Calculations on an isolated neutral Mg–Ti atom pair (most stable electronic state found, E = 0 for the dissociated atoms) with scalar-relativistic ωB97M-V (remark: not checked against measurements) yield a V(r = 1.6 Å) of 7.901 eV, a V(r = 1.8 Å) of 4.497 eV, a V(r = 2 Å) of 2.540 eV, a V(r = 2.2 Å) of 1.373 eV, a V(r = 2.4 Å) of 0.730 eV and a V(r = 2.6 Å) of 0.417 eV.
With r2SCAN on r2SCAN+rVV10 geometries, we obtain for a C atom (bonded to 3 H and C) of intact adsorbed acetic acid on bare, unpassivated (110) NiAl (adsorbed at a surface density of 1.08 × 10¹⁴ per cm²) (remark: at best metastable, as a reacted form is lower; the hole is probably overscreened in this small cell; a charge-transfer final state, so the main line may lie higher) a net Bader charge of the core-ionized carbon atom, core-hole charge included of -1.09 e and a ΔN_Bader of the adsorbate (core-hole state minus ground state, overestimates charge transfer) of 0.63.
Calculations on Si on Se's site in free-standing monolayer InSe with rev-vdW-DF2 yield a charge state with the lowest formation energy at midgap E_F of 0.00 e.
Calculations on gaseous IrO2H2 (name: dihydridodioxoiridium) with r2SCAN-D4//ωB97X-D3(BJ) (remark: not checked against measurements) yield a VIE of 9.49 eV, an adiabatic ionization energy (AIE) of 9.24 eV and a VEA of 1.26 eV.
Calculations on the gas-phase reaction Ru(C6H6) + Si(OH)4 → RuH(OSi(OH)3)(C6H6) (second reactant: a molecular model of a silanol, in a model with no Si-H; surface modeled: silica) with ωB97X-D3(BJ) (ωB97X-V for some structures) yield a ΔS_r(T = 298 K, P = 1 bar) of -171.7 J/(mol K) and a change in zero-point energy on reaction of 2.7 kJ/mol.
With HSE, we obtain for fluorine incorporated in place of oxygen in an amorphous In-Zn-O network (In-to-Zn ratio of 2 to 1) (in place of an O atom that was bonded to two Zn (1.96, 2.04 Å) and two In (2.13, 2.20 Å)) (remark: a learned potential made the glass; not checked against measurements; one site in one model) an O vacancy filling energy relative to ½F₂ (q = 0 empty, q = +1 filled, E_F at the CBM, negative if exothermic) of -4.55 eV and an O vacancy filling energy relative to ½F₂ (q = +2 empty, q = +1 filled, E_F at the CBM, negative if exothermic) of -3.92 eV.
With r²SCAN, we obtain for Ca-doped monoclinic Hf₀.₅Zr₀.₅O₂ (P21/c) with Ca on 3.12% of cation sites and charge-compensating vacancies on 1.56% of O sites (relaxed lattice parameters and positions (zero stress), one Zr₁₆Hf₁₅CaO₆₃ SQS, no configurational averaging) a ⟨ε^S⟩, static relative permittivity of 18.7, a lowest principal clamped static permittivity ε^S of 15.6, an intermediate principal static dielectric constant at constant strain of 19.6 and a largest principal static relative permittivity ε^S of 20.9.
With ωB97M-V//ωB97X-D3(BJ), we obtain for the gas-phase ion-pair formation e⁻ + Ru(EtCp)(CO) → Ru(EtCp)⁻ + CO⁺ + e⁻ (remark: not checked against measurements; a ground state's spin is unsure) a thermochemical threshold at 0 K of 16.05 eV.
With r2SCAN+rVV10//rev-vdW-DF2, we obtain for the reaction AlI3* → AlI2* + I* on Al-terminated θ-CuAl2(001) (remark: this method puts whole depositions too far uphill) a reaction energy relative to isolated adsorbed species, without coadsorbate interactions of -0.27 eV.
Calculations on tetragonal (P42/nmc) ZrO2 with Sc on 6.25% of the cation sites and compensating vacancies on 1.56% of the O sites (clamped to the polar phase's (111) plane at +3% biaxial strain, in its own lowest orientation, one quasi-random Zr30Sc2O63 cell) with DFT-LDA (remark: the same calculation in r2SCAN+rVV10 missed its lab check; the polar phase is strongly distorted; the tetragonal cell is distorted, and is tetragonal only on average) yield a relative energy with respect to the ferroelectric Pca2_1 film of -18.2 meV per formula unit.
Calculations on an Al atom occupying a C lattice site (Al_C) in 3C-SiC (q = +1, 2 unpaired spins, without phonon-carrier scattering) with PBEsol (partly with r2SCAN force constants) + T-matrix and Boltzmann transport (remark: the same calculation in r2SCAN missed its lab check on dopants that give free carriers; the defect's scattering is probably a little low; leaves out scattering by the defect's spin or reorientation; may not be converged in the phonon mesh; rough, as its electronic state depends on the k-points; sensitive to a small gap between the defect's levels) yield a κ_L at room temperature with 1 × 10¹⁷ defects/cm³ of 478 W/(m·K), a lattice thermal conductivity at room temperature for a defect concentration of 1 × 10¹⁸ cm⁻³ of 447 W/(m·K), a κ_L at room temperature with 1 × 10¹⁹ defects/cm³ of 332 W/(m·K) and a phononic thermal conductivity at room temperature with 1 × 10²⁰ defects per cubic centimeter of 169 W/(m·K).
Calculations on diethylzinc adsorbed on a full inhibitor layer of (dimethylamino)trimethylsilane (bound by SiMe3(NMe2) + H* → SiC3H9* + C2H7N; 2.8 per nm²) on amorphous SiO₂ film surface with an areal OH density of 4.1/nm² (supercell area of 1.45 nm²) with transition-state theory on optB88-vdW//r2SCAN+rVV10 (remark: not checked against measurements; one patch of a glass that a learned potential made; the slab has a lower form; with estimated vibrations) yield a k_B T² d ln k_des/dT for molecular desorption at 250 °C of 0.59 eV, a base-10 logarithm of the rate constant for desorption of the intact molecule in s⁻¹ at 150 °C of 9.9, a base-10 logarithm of the rate constant for desorption of the intact molecule in s⁻¹ at 250 °C of 11.3 and a base-10 logarithm of the rate constant for desorption of the intact molecule in s⁻¹ at 350 °C of 12.2.
With scalar-relativistic ωB97M-V, we obtain for an isolated neutral Al–In atom pair (lowest electronic state found, classical scattering, repulsive part of the potential, vs. center-of-mass energy) (remark: not checked against measurements) a momentum-transfer cross section at 100 eV of 3.79 Å², a momentum-transfer cross section at 300 eV of 2.31 Å², a momentum-transfer cross section at 1000 eV of 1.15 Å² and a momentum-transfer cross section at 3000 eV of 0.550 Å².
Calculations on a free-standing 0.42 nm thick (0001) film of VSi2 [P6222] (2 atomic layers, 300 K, current along [10-10]) with RPBE on rescaled r2SCAN geometries (remark: not checked against measurements) yield a ballistic Landauer conductance per width of 1.69 G₀/nm, a specific ballistic conductance G_b/A of 0.306 ×10¹⁵ S/m², a per-area ballistic conductance ratio (G/A)/(G/A)_bulk of 0.747, a bulk-normalized conductivity (CRTA, same τ as bulk) of 1.45 and a max(G_up, G_down)/G_total in the ballistic limit of 50 %.
With DD-r2SCAN, we obtain for an interstitial H atom complexed with a C atom occupying a N lattice site (Hᵢ–C_N) in cubic BN [F4̄3m] (minimum-energy configuration at every charge state) (remark: not checked against measurements) a relaxation volume in charge state 0 of 3.8 Å^3, a min. slope of formation energy vs. (001) biaxial tensile strain across orientational variants of the defect, charge 0 of -188 meV/%, a (dE_f/dε_∥)_max over orientations, (001) biaxial strain, tension positive, q = 0 of -138 meV/%, a strain derivative of the defect formation energy for uniaxial stress along [110] (tensile strain positive), charge state 0, minimum over defect orientations of -117 meV/% and a rate of change of the formation energy with uniaxial-stress tensile strain along [110], q = 0, highest value over orientations of -70 meV/%.
Calculations on an O atom (bonded to 2 Ga and 2 Zn; 3.50 Å from the defect) at interstitial H (charge -1; as a hydroxyl; nearest metals Zn at 2.5 Å, Zn at 2.6 Å, Ga at 2.9 Å, In at 3.4 Å and Ga at 3.5 Å) in amorphous In-Ga-Zn oxide (In:Ga:Zn = 1:1:2) with r²SCAN (remark: not checked against measurements; a learned potential made the glass; metals trap two of the electrons, and in HSE06 such forms are almost never as stable as charge +1; without the cell's charged background, about 0.2 eV higher per unit of positive charge; with the core hole its sign may differ) yield an initial-state ΔBE(O 1s) vs. the O mean in the defect-free film of 1.14 eV and an initial-state O 1s core-level shift (CLS) from the same atom's binding energy in the pristine structure of -0.10 eV.
Calculations on Fe at a substitutional site (Fe_Si) in diamond cubic Si [Fd3̄m] (charge +1, spin 3/2, about Cs symmetry, nucleus: Si with 3 Si at 2.33 to 2.37 Å and 1 Fe at 2.36 Å, 2.36 Å from the atom with the most spin) with HSE (remark: not fully relaxed; may be spin-contaminated; not a gapped ground state in this method; sensitive to the k-mesh) yield a N↑ − N↓ in the atom's Voronoi cell of 0.002 electrons, a s-orbital spin population in the atom's PAW sphere of -0.004 electrons, an atomic p spin population ρ_p (PAW sphere) of -0.014 electrons and a d-orbital spin population in the atom's PAW sphere of 0.001 electrons.
Calculations on triethylaluminium adsorbed on pristine Cu(111) (supercell area of 0.88 nm²) with rev-vdW-DF2//r2SCAN+rVV10 (remark: this method missed its lab check on desorption; crowded by its periodic images) yield a molecular adsorption energy (negative if bound) of -1.02 eV.
Calculations on an O atom (bonded to 2 In, 1 Ga and 1 Zn; 3.89 Å from the defect) at an O vacancy holding one H (charge +1; as H on metal; the missing O was bonded to 1 Ga and 2 Zn; nearest metals Zn at 1.9 Å, Ga at 1.9 Å, Zn at 2.3 Å, Zn at 3.5 Å and In at 3.6 Å) in amorphous mixed oxide of indium, gallium and zinc in the atomic proportions 1:1:4 with r²SCAN (remark: not checked against measurements; a learned potential made the glass; without the cell's charged background, about 0.2 eV higher per unit of positive charge; with the core hole its sign may differ) yield an initial-state ΔBE(O 1s) vs. the O mean in the defect-free film of 0.54 eV and an initial-state O 1s core-level shift (CLS) from the same atom's binding energy in the pristine structure of -0.01 eV.
With CCSD(T)//ωB97X-D3(BJ), we obtain for the gas-phase dissociative ionization e⁻ + Zn(OtBu) → Zn + OtBu⁺ (rearranged) + 2 e⁻ (remark: not checked against measurements) a thermochemical threshold at 0 K of 7.41 eV.
With HISS, we obtain for an O₂Si≡Si• centre near the SiO₂/Si(111) interface (1.4 Å into the amorphous SiO2 from interface 1, total charge +1, reaction: Si-H + H on an anion → bare Si + H2) (remark: one path at one site in one model; the same calculation in HSE06 missed its lab check) a ΔE_TS relative to a lone neutral dangling bond, H₂ gas and a hole at E_v of Si of -0.29 eV and a relative energy of the final state (zero = isolated neutral dangling bond + H₂ gas + hole at E_V of Si) of -0.92 eV.
Calculations on the reaction Al(CH3CH(CH2)CH3)2(acac)* → Al(CH3CH(CH2)CH3)2* + acac* on Al/Ir-terminated IrAl(110) (acac: acetylacetonate) with rev-vdW-DF2 (remark: this method puts whole depositions too far uphill) yield a reaction energy relative to isolated adsorbed species, without coadsorbate interactions of 0.17 eV.
With r2SCAN + dilute-defect thermodynamics, we obtain for a Pt vacancy defect (Vac_Pt) in cubic PtAl [P2₁3] (remark: this method missed its lab check on diffusion in compounds) an apparent defect formation energy at 300 °C, stoichiometric composition of 1.56 eV, an effective formation energy at 300 °C with 0.2 at.% excess Al of 0.34 eV and an effective formation energy at 300 °C with 0.2 at.% excess Pt of 2.33 eV.
Calculations on gaseous GaBr3(NH2Me) with PBE0-D3(BJ) yield a Ga-Br internuclear separation (center-ligand) of 2.299 angstrom, a Ga-N internuclear separation (center-ligand) of 2.055 angstrom, an IAO atomic charge at the Ga center of 0.59 e and a Bader charge of the central Ga atom of 1.49 e.